DFT results

transition-state theory on rev-vdW-DF2//r2SCAN+rVV10 (no better than guessing on published processes) gives the initial uptake of MoOF4 after the inhibitor bis(dimethylamino)dimethylsilane (100 Pa; a full layer wherever it stays) on clean Mo(110) vs. amorphous SiO2 with 4.1 OH/nm² (10 Pa precursor partial pressure) (remark: this method missed its lab check on sticking probabilities; first steps on ideal surfaces, not a film's selectivity; one patch of a glass that a learned potential made; the slab has a lower form; this approach missed its lab check on selectivity; uptake on Mo(110) is rough) a log10 of the ratio of the uptake rate on Mo(110) to that on SiO2 at 250 °C of 8.8.